Relaxed structures from a DFT study of RuCl2(CO)3 adsorbed on Al-terminated RuAl(100) precovered with 13.0 H per nm²

They can include metastable forms and reference structures, such as a clean host or a free molecule. Learned potentials proposed many of the starting structures, and made any amorphous part.

A slab (Al48C3Cl2H14O3Ru37), relaxed in rev-vdW-DF2 with the first 48 atoms held:
107
Lattice="10.7907 0 0 -4.1503 9.9606 0 0 0 27.5" pbc="T T F"
Al 0 0 6
Al 4.15 0.83 6
Al 8.3 1.66 6
Al 1.66 2.49 6
Al 5.81 3.32 6
Al -0.83 4.15 6
Al 3.32 4.98 6
Al 7.471 5.81 6
Al 0.83 6.64 6
Al 4.98 7.471 6
Al -1.66 8.3 6
Al 2.49 9.131 6
Ru 2.075 0.415 7.496
Ru 6.225 1.245 7.496
Ru -0.415 2.075 7.496
Ru 3.735 2.905 7.496
Ru 7.886 3.735 7.496
Ru 1.245 4.565 7.496
Ru 5.395 5.395 7.496
Ru -1.245 6.225 7.496
Ru 2.905 7.056 7.496
Ru 7.055 7.886 7.496
Ru 0.415 8.716 7.496
Ru 4.565 9.546 7.496
Al 0 0 8.993
Al 4.15 0.83 8.993
Al 8.3 1.66 8.993
Al 1.66 2.49 8.993
Al 5.81 3.32 8.993
Al -0.83 4.15 8.993
Al 3.32 4.98 8.993
Al 7.471 5.81 8.993
Al 0.83 6.64 8.993
Al 4.98 7.471 8.993
Al -1.66 8.3 8.993
Al 2.49 9.131 8.993
Ru 2.075 0.415 10.489
Ru 6.225 1.245 10.489
Ru -0.415 2.075 10.489
Ru 3.735 2.905 10.489
Ru 7.886 3.735 10.489
Ru 1.245 4.565 10.489
Ru 5.395 5.395 10.489
Ru -1.245 6.225 10.489
Ru 2.905 7.056 10.489
Ru 7.055 7.886 10.489
Ru 0.415 8.716 10.489
Ru 4.565 9.546 10.489
Al 8.284 1.659 11.946
Al 1.674 2.492 11.932
Al 4.174 0.807 11.958
Al 5.827 3.324 11.991
Al -0.865 4.178 11.966
Al 3.334 5.004 11.958
Al 7.469 5.823 12.001
Al 0.822 6.655 11.997
Al 4.983 7.461 11.994
Al -1.656 8.279 12.002
Al 2.488 9.13 11.996
Al 6.625 9.93 11.962
Ru 2.062 0.433 13.443
Ru -0.377 2.087 13.423
Ru 3.723 2.898 13.444
Ru 1.236 4.54 13.443
Ru 6.229 1.241 13.568
Ru 7.871 3.757 13.566
Ru 5.394 5.396 13.563
Ru -1.253 6.224 13.573
Ru 2.906 7.056 13.558
Ru 7.048 7.897 13.567
Ru 0.42 8.708 13.567
Ru 4.572 9.525 13.551
Al 8.391 1.681 14.675
Al 4.074 0.866 14.78
Al 3.265 4.912 14.772
Al 0.063 0.104 14.868
Al 1.674 2.493 14.858
Al -0.744 4.085 14.87
Al 5.715 3.302 14.97
Al 7.478 5.822 15.013
Al 0.83 6.555 14.965
Al 4.984 7.464 14.998
Al -1.675 8.377 14.965
Al 2.48 9.121 15.001
H 6.281 1.24 15.239
H 7.822 3.749 15.234
H 5.387 5.406 15.231
H -1.271 6.263 15.236
H 2.918 7.055 15.225
H 7.031 7.899 15.232
H 0.44 8.67 15.233
H 4.566 9.517 15.22
H 5.724 3.275 16.575
H 7.474 5.804 16.607
H 0.858 6.56 16.563
H 4.96 7.462 16.594
H -1.68 8.388 16.564
H 2.507 9.191 16.597
O 3.872 0.922 16.888
O 3.102 4.786 16.884
Cl -0.074 0.365 17.157
C 2.871 1.467 17.218
Cl -0.754 3.792 17.16
C 2.387 3.9 17.215
Ru 1.352 2.429 17.536
C 0.954 2.352 19.522
O 1.016 2.365 20.663

A slab (Al48C3Cl2H14O3Ru37), relaxed in rev-vdW-DF2 with the first 48 atoms held:
107
Lattice="10.7907 0 0 -4.1503 9.9606 0 0 0 27.5" pbc="T T F"
Al 0 0 6
Al 4.15 0.83 6
Al 8.3 1.66 6
Al 1.66 2.49 6
Al 5.81 3.32 6
Al -0.83 4.15 6
Al 3.32 4.98 6
Al 7.471 5.81 6
Al 0.83 6.64 6
Al 4.98 7.471 6
Al -1.66 8.3 6
Al 2.49 9.131 6
Ru 2.075 0.415 7.496
Ru 6.225 1.245 7.496
Ru -0.415 2.075 7.496
Ru 3.735 2.905 7.496
Ru 7.886 3.735 7.496
Ru 1.245 4.565 7.496
Ru 5.395 5.395 7.496
Ru -1.245 6.225 7.496
Ru 2.905 7.056 7.496
Ru 7.055 7.886 7.496
Ru 0.415 8.716 7.496
Ru 4.565 9.546 7.496
Al 0 0 8.993
Al 4.15 0.83 8.993
Al 8.3 1.66 8.993
Al 1.66 2.49 8.993
Al 5.81 3.32 8.993
Al -0.83 4.15 8.993
Al 3.32 4.98 8.993
Al 7.471 5.81 8.993
Al 0.83 6.64 8.993
Al 4.98 7.471 8.993
Al -1.66 8.3 8.993
Al 2.49 9.131 8.993
Ru 2.075 0.415 10.489
Ru 6.225 1.245 10.489
Ru -0.415 2.075 10.489
Ru 3.735 2.905 10.489
Ru 7.886 3.735 10.489
Ru 1.245 4.565 10.489
Ru 5.395 5.395 10.489
Ru -1.245 6.225 10.489
Ru 2.905 7.056 10.489
Ru 7.055 7.886 10.489
Ru 0.415 8.716 10.489
Ru 4.565 9.546 10.489
Al 8.315 1.661 11.94
Al 5.832 3.327 11.936
Al 3.301 4.994 11.94
Al 2.49 9.125 11.947
Al 4.135 0.803 11.951
Al 1.643 2.492 11.96
Al -0.828 4.154 11.989
Al 7.495 5.828 11.982
Al 0.82 6.635 11.992
Al 4.981 7.475 11.973
Al -1.669 8.29 11.976
Al -4.147 9.958 11.986
Ru 3.738 2.886 13.435
Ru 2.067 0.413 13.542
Ru 6.21 1.259 13.467
Ru 7.889 3.763 13.55
Ru 5.415 5.399 13.45
Ru 2.895 7.07 13.546
Ru 0.406 8.714 13.542
Ru 4.576 9.507 13.532
Ru -0.401 2.08 13.559
Ru 1.239 4.561 13.57
Ru -1.25 6.224 13.579
Ru 7.048 7.888 13.569
Al 8.24 1.645 14.663
Al 3.414 4.933 14.679
Al 5.753 3.341 14.763
Al 2.49 9.194 14.775
Al 4.194 0.899 14.852
Al 1.75 2.494 14.866
Al -1.665 8.312 14.875
Al 10.759 0.003 14.97
Al -0.836 4.153 14.998
Al 7.393 5.799 14.99
Al 0.838 6.625 14.97
Al 4.987 7.363 14.991
H 2.017 0.396 15.194
H -0.388 2.087 15.229
H 7.905 3.737 15.225
H 1.247 4.554 15.242
H -1.272 6.243 15.25
H 2.876 7.13 15.215
H 7.062 7.923 15.238
H 0.374 8.659 15.196
H 4.558 9.439 15.207
H 10.664 0.046 16.562
H -0.842 4.078 16.597
H 7.438 5.803 16.59
H 0.893 6.652 16.57
H 4.903 7.427 16.59
O 2.281 9.259 16.847
O 5.625 3.172 17.025
Cl 1.903 2.326 17.165
Cl -1.599 8.615 17.165
C 1.266 9.781 17.19
C 4.935 2.259 17.312
Ru 3.906 0.764 17.544
C 3.458 0.674 19.525
O 3.484 0.625 20.666

A slab (Al48C3Cl2H14O3Ru37), relaxed in rev-vdW-DF2 with the first 48 atoms held:
107
Lattice="10.7907 0 0 -4.1503 9.9606 0 0 0 27.5" pbc="T T F"
Al 0 0 6
Al 4.15 0.83 6
Al 8.3 1.66 6
Al 1.66 2.49 6
Al 5.81 3.32 6
Al -0.83 4.15 6
Al 3.32 4.98 6
Al 7.471 5.81 6
Al 0.83 6.64 6
Al 4.98 7.471 6
Al -1.66 8.3 6
Al 2.49 9.131 6
Ru 2.075 0.415 7.496
Ru 6.225 1.245 7.496
Ru -0.415 2.075 7.496
Ru 3.735 2.905 7.496
Ru 7.886 3.735 7.496
Ru 1.245 4.565 7.496
Ru 5.395 5.395 7.496
Ru -1.245 6.225 7.496
Ru 2.905 7.056 7.496
Ru 7.055 7.886 7.496
Ru 0.415 8.716 7.496
Ru 4.565 9.546 7.496
Al 0 0 8.993
Al 4.15 0.83 8.993
Al 8.3 1.66 8.993
Al 1.66 2.49 8.993
Al 5.81 3.32 8.993
Al -0.83 4.15 8.993
Al 3.32 4.98 8.993
Al 7.471 5.81 8.993
Al 0.83 6.64 8.993
Al 4.98 7.471 8.993
Al -1.66 8.3 8.993
Al 2.49 9.131 8.993
Ru 2.075 0.415 10.489
Ru 6.225 1.245 10.489
Ru -0.415 2.075 10.489
Ru 3.735 2.905 10.489
Ru 7.886 3.735 10.489
Ru 1.245 4.565 10.489
Ru 5.395 5.395 10.489
Ru -1.245 6.225 10.489
Ru 2.905 7.056 10.489
Ru 7.055 7.886 10.489
Ru 0.415 8.716 10.489
Ru 4.565 9.546 10.489
Al 8.281 1.665 11.935
Al 1.696 2.497 11.941
Al 3.336 4.975 11.948
Al 2.486 9.135 11.932
Al 6.635 9.929 11.949
Al 4.162 0.822 11.953
Al 5.816 3.33 11.984
Al -0.86 4.184 11.959
Al 7.468 5.828 12
Al 0.817 6.642 11.98
Al 4.992 7.46 11.984
Al -1.671 8.278 11.99
Ru 2.058 0.423 13.449
Ru -0.389 2.084 13.402
Ru 3.751 2.9 13.537
Ru 1.236 4.548 13.454
Ru 2.909 7.044 13.519
Ru 0.403 8.691 13.549
Ru 6.221 1.255 13.598
Ru 7.879 3.767 13.56
Ru 5.386 5.394 13.575
Ru -1.252 6.229 13.58
Ru 7.039 7.901 13.58
Ru 4.584 9.534 13.552
Al 8.413 1.7 14.663
Al 2.486 9.102 14.664
Al 4.05 0.8 14.774
Al 1.612 2.481 14.829
Al 3.239 4.964 14.772
Al 0.071 0.114 14.868
Al -0.737 4.086 14.859
Al 5.823 3.338 14.991
Al 7.48 5.836 15.002
Al 0.82 6.538 14.964
Al 4.992 7.459 14.987
Al -1.693 8.374 14.972
H 3.788 2.917 15.195
H 7.881 3.786 15.231
H 5.341 5.382 15.246
H -1.271 6.261 15.245
H 2.905 7.085 15.198
H 7.025 7.911 15.247
H 0.468 8.665 15.23
H 4.532 9.532 15.234
H 6.223 1.189 15.287
H 5.774 3.284 16.593
H 7.458 5.803 16.598
H 0.915 6.644 16.563
H 4.87 7.498 16.585
H -1.661 8.376 16.572
O 3.875 0.91 16.856
O 3.103 4.793 16.855
Cl -0.084 0.373 17.169
C 2.87 1.459 17.183
Cl -0.747 3.797 17.162
C 2.389 3.902 17.182
Ru 1.364 2.43 17.524
C 0.985 2.364 19.509
O 1.052 2.379 20.651

A slab (Al48C3Cl2H14O3Ru37), relaxed in rev-vdW-DF2 with the first 48 atoms held:
107
Lattice="10.7907 0 0 -4.1503 9.9606 0 0 0 27.5" pbc="T T F"
Al 0 0 6
Al 4.15 0.83 6
Al 8.3 1.66 6
Al 1.66 2.49 6
Al 5.81 3.32 6
Al -0.83 4.15 6
Al 3.32 4.98 6
Al 7.471 5.81 6
Al 0.83 6.64 6
Al 4.98 7.471 6
Al -1.66 8.3 6
Al 2.49 9.131 6
Ru 2.075 0.415 7.496
Ru 6.225 1.245 7.496
Ru -0.415 2.075 7.496
Ru 3.735 2.905 7.496
Ru 7.886 3.735 7.496
Ru 1.245 4.565 7.496
Ru 5.395 5.395 7.496
Ru -1.245 6.225 7.496
Ru 2.905 7.056 7.496
Ru 7.055 7.886 7.496
Ru 0.415 8.716 7.496
Ru 4.565 9.546 7.496
Al 0 0 8.993
Al 4.15 0.83 8.993
Al 8.3 1.66 8.993
Al 1.66 2.49 8.993
Al 5.81 3.32 8.993
Al -0.83 4.15 8.993
Al 3.32 4.98 8.993
Al 7.471 5.81 8.993
Al 0.83 6.64 8.993
Al 4.98 7.471 8.993
Al -1.66 8.3 8.993
Al 2.49 9.131 8.993
Ru 2.075 0.415 10.489
Ru 6.225 1.245 10.489
Ru -0.415 2.075 10.489
Ru 3.735 2.905 10.489
Ru 7.886 3.735 10.489
Ru 1.245 4.565 10.489
Ru 5.395 5.395 10.489
Ru -1.245 6.225 10.489
Ru 2.905 7.056 10.489
Ru 7.055 7.886 10.489
Ru 0.415 8.716 10.489
Ru 4.565 9.546 10.489
Al 8.316 1.661 11.94
Al 5.832 3.328 11.936
Al 3.301 4.994 11.94
Al 2.49 9.125 11.948
Al 4.135 0.803 11.951
Al 1.643 2.492 11.96
Al -0.828 4.155 11.99
Al 7.495 5.828 11.982
Al 0.82 6.636 11.992
Al 4.982 7.475 11.973
Al -1.669 8.29 11.976
Al -4.147 9.958 11.986
Ru 3.738 2.886 13.435
Ru 5.415 5.4 13.45
Ru 2.068 0.414 13.542
Ru 6.21 1.26 13.467
Ru 7.889 3.763 13.55
Ru 2.895 7.07 13.546
Ru 0.406 8.714 13.542
Ru 4.577 9.507 13.532
Ru -0.401 2.081 13.559
Ru 1.239 4.562 13.57
Ru -1.249 6.225 13.58
Ru 7.049 7.888 13.57
Al 8.24 1.645 14.663
Al 3.414 4.933 14.679
Al 5.753 3.343 14.762
Al 2.49 9.194 14.775
Al 4.194 0.9 14.852
Al 1.75 2.494 14.866
Al -1.664 8.313 14.877
Al 10.759 0.004 14.971
Al -0.836 4.153 14.998
Al 7.393 5.8 14.991
Al 0.839 6.626 14.97
Al 4.987 7.363 14.991
H 2.018 0.397 15.195
H -0.387 2.087 15.229
H 7.905 3.738 15.225
H 1.247 4.554 15.242
H 2.876 7.132 15.215
H 7.063 7.924 15.239
H 0.376 8.659 15.196
H 4.559 9.44 15.207
H -1.271 6.243 15.251
H 10.664 0.047 16.563
H -0.842 4.078 16.597
H 7.438 5.803 16.591
H 0.895 6.653 16.571
H 4.902 7.426 16.59
O 2.282 9.26 16.846
O 5.628 3.178 17.019
Cl 1.905 2.328 17.165
Cl -1.596 8.621 17.169
C 1.268 9.784 17.189
C 4.939 2.265 17.307
Ru 3.91 0.77 17.544
C 3.48 0.702 19.528
O 3.525 0.678 20.67

A slab (Al48C3Cl2H14O3Ru37), relaxed in rev-vdW-DF2 with the first 48 atoms held:
107
Lattice="10.7907 0 0 -4.1503 9.9606 0 0 0 27.5" pbc="T T F"
Al 0 0 6
Al 4.15 0.83 6
Al 8.3 1.66 6
Al 1.66 2.49 6
Al 5.81 3.32 6
Al -0.83 4.15 6
Al 3.32 4.98 6
Al 7.471 5.81 6
Al 0.83 6.64 6
Al 4.98 7.471 6
Al -1.66 8.3 6
Al 2.49 9.131 6
Ru 2.075 0.415 7.496
Ru 6.225 1.245 7.496
Ru -0.415 2.075 7.496
Ru 3.735 2.905 7.496
Ru 7.886 3.735 7.496
Ru 1.245 4.565 7.496
Ru 5.395 5.395 7.496
Ru -1.245 6.225 7.496
Ru 2.905 7.056 7.496
Ru 7.055 7.886 7.496
Ru 0.415 8.716 7.496
Ru 4.565 9.546 7.496
Al 0 0 8.993
Al 4.15 0.83 8.993
Al 8.3 1.66 8.993
Al 1.66 2.49 8.993
Al 5.81 3.32 8.993
Al -0.83 4.15 8.993
Al 3.32 4.98 8.993
Al 7.471 5.81 8.993
Al 0.83 6.64 8.993
Al 4.98 7.471 8.993
Al -1.66 8.3 8.993
Al 2.49 9.131 8.993
Ru 2.075 0.415 10.489
Ru 6.225 1.245 10.489
Ru -0.415 2.075 10.489
Ru 3.735 2.905 10.489
Ru 7.886 3.735 10.489
Ru 1.245 4.565 10.489
Ru 5.395 5.395 10.489
Ru -1.245 6.225 10.489
Ru 2.905 7.056 10.489
Ru 7.055 7.886 10.489
Ru 0.415 8.716 10.489
Ru 4.565 9.546 10.489
Al 8.278 1.643 11.945
Al 1.701 2.496 11.948
Al 4.163 0.82 11.961
Al 5.802 3.322 11.989
Al -0.846 4.187 11.952
Al 3.332 4.99 11.967
Al 7.463 5.837 11.997
Al 0.825 6.647 11.994
Al 4.983 7.466 12.002
Al -1.659 8.279 12
Al 2.489 9.134 11.993
Al 6.624 9.923 11.965
Ru -0.391 2.092 13.4
Ru 2.057 0.423 13.453
Ru 3.752 2.904 13.54
Ru 7.893 3.753 13.462
Ru 1.219 4.54 13.463
Ru 2.906 7.072 13.549
Ru 6.208 1.238 13.559
Ru 5.388 5.39 13.57
Ru -1.25 6.221 13.572
Ru 7.049 7.887 13.573
Ru 0.42 8.691 13.555
Ru 4.569 9.548 13.571
Al 8.361 1.748 14.688
Al 4.072 0.797 14.786
Al 1.617 2.483 14.842
Al 3.243 4.973 14.777
Al 0.053 0.097 14.862
Al -0.817 4.083 14.881
Al 5.92 3.334 14.989
Al 7.496 5.746 14.999
Al 0.825 6.549 14.973
Al 4.998 7.468 14.999
Al -1.688 8.367 14.973
Al 2.487 9.13 15
H 6.13 1.219 15.227
H 3.851 2.919 15.194
H 5.311 5.387 15.237
H -1.26 6.302 15.233
H 2.917 7.084 15.218
H 7.046 7.852 15.238
H 0.447 8.646 15.222
H 4.562 9.543 15.238
H 5.79 3.268 16.587
H 7.483 5.755 16.596
H 0.871 6.582 16.571
H 4.948 7.46 16.595
H -1.661 8.372 16.572
H 2.48 9.202 16.596
O 3.103 4.793 16.848
O 3.872 0.907 16.854
Cl -0.082 0.381 17.149
C 2.874 1.456 17.193
Cl -0.73 3.801 17.181
C 2.394 3.902 17.186
Ru 1.366 2.432 17.522
C 0.969 2.344 19.509
O 1.011 2.353 20.651

A slab (Al48C3Cl2H14O3Ru37), relaxed in rev-vdW-DF2 with the first 48 atoms held:
107
Lattice="10.7907 0 0 -4.1503 9.9606 0 0 0 27.5" pbc="T T F"
Al 0 0 6
Al 4.15 0.83 6
Al 8.3 1.66 6
Al 1.66 2.49 6
Al 5.81 3.32 6
Al -0.83 4.15 6
Al 3.32 4.98 6
Al 7.471 5.81 6
Al 0.83 6.64 6
Al 4.98 7.471 6
Al -1.66 8.3 6
Al 2.49 9.131 6
Ru 2.075 0.415 7.496
Ru 6.225 1.245 7.496
Ru -0.415 2.075 7.496
Ru 3.735 2.905 7.496
Ru 7.886 3.735 7.496
Ru 1.245 4.565 7.496
Ru 5.395 5.395 7.496
Ru -1.245 6.225 7.496
Ru 2.905 7.056 7.496
Ru 7.055 7.886 7.496
Ru 0.415 8.716 7.496
Ru 4.565 9.546 7.496
Al 0 0 8.993
Al 4.15 0.83 8.993
Al 8.3 1.66 8.993
Al 1.66 2.49 8.993
Al 5.81 3.32 8.993
Al -0.83 4.15 8.993
Al 3.32 4.98 8.993
Al 7.471 5.81 8.993
Al 0.83 6.64 8.993
Al 4.98 7.471 8.993
Al -1.66 8.3 8.993
Al 2.49 9.131 8.993
Ru 2.075 0.415 10.489
Ru 6.225 1.245 10.489
Ru -0.415 2.075 10.489
Ru 3.735 2.905 10.489
Ru 7.886 3.735 10.489
Ru 1.245 4.565 10.489
Ru 5.395 5.395 10.489
Ru -1.245 6.225 10.489
Ru 2.905 7.056 10.489
Ru 7.055 7.886 10.489
Ru 0.415 8.716 10.489
Ru 4.565 9.546 10.489
Al 10.775 0.028 11.926
Al 7.479 5.786 11.941
Al 4.169 0.83 11.959
Al 8.296 1.668 11.984
Al 1.644 2.511 11.96
Al 5.815 3.328 11.956
Al -0.827 4.158 11.992
Al 3.306 4.983 11.983
Al 0.846 6.631 11.992
Al 4.959 7.457 11.971
Al -1.635 8.28 11.951
Al 2.481 9.12 11.957
Ru 2.068 0.411 13.427
Ru 7.053 7.892 13.425
Ru 6.215 1.244 13.542
Ru 3.724 2.913 13.522
Ru 0.416 8.7 13.546
Ru 4.574 9.539 13.469
Ru -0.431 2.095 13.563
Ru 7.89 3.725 13.582
Ru 1.242 4.547 13.573
Ru 5.37 5.406 13.559
Ru -1.218 6.241 13.563
Ru 2.922 7.043 13.567
Al 7.461 5.896 14.673
Al 6.653 9.914 14.696
Al 4.065 0.801 14.826
Al 5.807 3.324 14.776
Al 2.572 9.126 14.781
Al 1.67 2.384 14.853
Al -1.751 8.386 14.853
Al 8.331 1.55 14.983
Al -0.836 4.163 15.003
Al 3.301 4.996 14.986
Al 0.844 6.628 14.98
Al 5.055 7.578 15.002
H 6.191 1.253 15.198
H -0.439 2.129 15.233
H 3.687 2.959 15.178
H 1.254 4.497 15.242
H 5.365 5.38 15.237
H -1.208 6.276 15.236
H 2.932 7.044 15.237
H 0.408 8.644 15.198
H 7.851 3.714 15.26
H 8.245 1.607 16.587
H -0.861 4.182 16.603
H 3.337 4.913 16.581
H 0.853 6.67 16.577
H 5.041 7.467 16.605
O 5.605 3.124 16.832
O 2.231 9.213 16.884
Cl 1.749 2.127 17.153
C 4.884 2.241 17.178
Cl -1.709 8.648 17.159
C 1.233 9.755 17.216
Ru 3.861 0.771 17.517
C 3.481 0.667 19.509
O 3.524 0.664 20.651

A slab (Al48H14Ru36), relaxed in rev-vdW-DF2 with the first 48 atoms held:
98
Lattice="10.7907 0 0 -4.1503 9.9606 0 0 0 27.5" pbc="T T F"
Al 0 0 6
Al 4.15 0.83 6
Al 8.3 1.66 6
Al 1.66 2.49 6
Al 5.81 3.32 6
Al -0.83 4.15 6
Al 3.32 4.98 6
Al 7.471 5.81 6
Al 0.83 6.64 6
Al 4.98 7.471 6
Al -1.66 8.3 6
Al 2.49 9.131 6
Ru 2.075 0.415 7.496
Ru 6.225 1.245 7.496
Ru -0.415 2.075 7.496
Ru 3.735 2.905 7.496
Ru 7.886 3.735 7.496
Ru 1.245 4.565 7.496
Ru 5.395 5.395 7.496
Ru -1.245 6.225 7.496
Ru 2.905 7.056 7.496
Ru 7.055 7.886 7.496
Ru 0.415 8.716 7.496
Ru 4.565 9.546 7.496
Al 0 0 8.993
Al 4.15 0.83 8.993
Al 8.3 1.66 8.993
Al 1.66 2.49 8.993
Al 5.81 3.32 8.993
Al -0.83 4.15 8.993
Al 3.32 4.98 8.993
Al 7.471 5.81 8.993
Al 0.83 6.64 8.993
Al 4.98 7.471 8.993
Al -1.66 8.3 8.993
Al 2.49 9.131 8.993
Ru 2.075 0.415 10.489
Ru 6.225 1.245 10.489
Ru -0.415 2.075 10.489
Ru 3.735 2.905 10.489
Ru 7.886 3.735 10.489
Ru 1.245 4.565 10.489
Ru 5.395 5.395 10.489
Ru -1.245 6.225 10.489
Ru 2.905 7.056 10.489
Ru 7.055 7.886 10.489
Ru 0.415 8.716 10.489
Ru 4.565 9.546 10.489
Al 10.777 0.021 11.915
Al 4.162 0.826 11.922
Al 1.639 2.51 11.927
Al 5.823 3.335 11.922
Al 7.48 5.789 11.93
Al -1.644 8.282 11.924
Al 2.488 9.116 11.935
Al 8.296 1.665 11.97
Al -0.818 4.15 11.978
Al 3.309 4.988 11.964
Al 0.847 6.636 11.977
Al 4.954 7.465 11.958
Ru 7.037 7.883 13.432
Ru 2.058 0.42 13.461
Ru 3.74 2.931 13.518
Ru 4.578 9.546 13.471
Ru 6.212 1.25 13.566
Ru -0.451 2.083 13.573
Ru 7.912 3.727 13.583
Ru 1.248 4.569 13.586
Ru 5.371 5.425 13.561
Ru -1.203 6.217 13.562
Ru 2.92 7.019 13.571
Ru 0.43 8.695 13.579
Al 4.066 0.815 14.677
Al 1.656 2.442 14.69
Al 5.825 3.349 14.662
Al 7.468 5.891 14.67
Al -1.76 8.329 14.698
Al 2.593 9.115 14.695
Al 6.633 9.895 14.717
Al 8.32 1.542 15.017
Al -0.827 4.148 15.015
Al 3.317 4.992 15.011
Al 0.847 6.637 15.014
Al 5.035 7.581 15.012
H 3.824 2.922 15.212
H 5.375 5.397 15.246
H -1.213 6.223 15.242
H 2.935 7.013 15.246
H 6.082 1.301 15.265
H -0.434 2.099 15.253
H 7.871 3.733 15.268
H 1.252 4.542 15.261
H 0.513 8.742 15.265
H 8.234 1.619 16.62
H -0.824 4.159 16.617
H 3.355 4.846 16.608
H 0.837 6.713 16.614
H 5.02 7.472 16.616
